Computed values

With DFT (r2SCAN), we obtain for the (110) surface of Cu2CdSiS2Te2 (Fmm2) (8.6 Å film) a surface energy of 0.51 J/m2.
With DFT (r2SCAN), we obtain for Be12Nb (I4/mmm, tetragonal) a lattice constant a of 7.332 Å and a lattice constant c of 4.186 Å. As measured, Be12Nb (I4/mmm) has a = 7.376, c = 4.258 Å (ThMn12 type).
With DFT (r2SCAN), we obtain for Zn substituting for Ag in Mg2NiAg (P4/mmm) (1 in 8) (remark: doubtful: the k-mesh, or the interpolation on it, may be too coarse) a lattice constant a of 3.052 Å, a lattice constant c of 6.802 Å and a mean distance from the doped site to its 14 nearest neighbours of 2.993 Å.
Calculations on a zinc-on-manganese substitution in Heusler MnFe2Si (site fraction 1/8) with PBEsol+DMFT yield a largest lasting moment of a d shell in the paramagnet of 2.758 μB and a largest instantaneous moment of a d shell of 3.079 μB.
Calculations on In6N2P3As (Cm, monoclinic) with M06 (remark: doubtful) yield a calculated widest gap near the Fermi level of 0.384 eV and a calculated gap between filled and empty levels of 0.384 eV.
With PET-OMat-S (machine-learned potential), we obtain for Eu2SeS3 (Imm2) a shear modulus (Hill average) of 19.24 GPa, a Young's modulus (Hill average) of 48.81 GPa, a highest zone-centre vibration of the computed cell of 385.1 cm⁻¹, an energy of mixing from EuSe2 and EuS2 in the Immm structure of -7.047 meV/atom, a Poisson's ratio (Hill average) of 0.269 and a longitudinal speed of sound in a polycrystal of 3.420 km/s.
Calculations on a phosphorus-on-silicon substitution (site 9 of 10) in Sn3GeSi10 (Cm, monoclinic) (site fraction 1/50) with DFT (r2SCAN) yield a lattice constant a of 13.32 Å, a lattice constant b of 4.015 Å, a lattice constant c of 12.05 Å, a mean distance from the doped site to its 4 nearest neighbours of 2.378 Å and a change in volume per atom of -0.268 %.
Calculations on NiAu2Zn (P4/mmm) with DFT (r2SCAN) yield a lattice constant a of 3.959 Å and a lattice constant c of 3.741 Å.
With hybrid DFT (HSE06), we obtain for the (010) Ag2CdSiSeTe3 surface (Cm, monoclinic) (4.4 Å thick) an ionization energy of 5.67 eV.
With DFT (r2SCAN), we obtain for Rb substituting for Sr in Sr2Cu3O5 (Cmmm) (1 in 8) a density of states within about 0.4 eV of the Fermi level of 0.265 states/eV per atom.
With PET-OMat-S (machine-learned potential), we obtain for Ca4Au2Ge (R-3m, rhombohedral) a shear modulus (Hill average) of 20.67 GPa, a Young's modulus (Hill average) of 52.65 GPa, an elastic constant C11 of 67.02 GPa, an elastic constant C12 of 27.96 GPa, an elastic constant C13 of 24.50 GPa and an elastic constant C33 of 61.77 GPa.
Calculations on the (010) RbCaBrI2 surface (P21/m, monoclinic) (4.6 Å thick) with hybrid DFT (HSE06) yield a mean distance to the nearest neighbour of 2.951 Å, a distance between the film's outermost nuclei of 4.184 Å and a shortest distance between two atoms of 2.709 Å.